Simulation summary

1. BiMg₁₆As₇N₂₄ [No. 6]: r2SCANh magnetization M 0.00 μ_B/atom
2. ordered InAs₀.₈P₀.₂ [No. 160]: hybrid DFT (HSE06) theoretical bandgap 0.50 eV
3. Hf₂₉TiO₃₂N₁₈ [No. 8]: DFT (r2SCAN) bulk modulus B_0 199 GPa
4. CuZn₂AlTe₄ [No. 121]: a fit to the RPA's screening (on r2SCAN's bands) screening parameter μ 1.17 Å⁻¹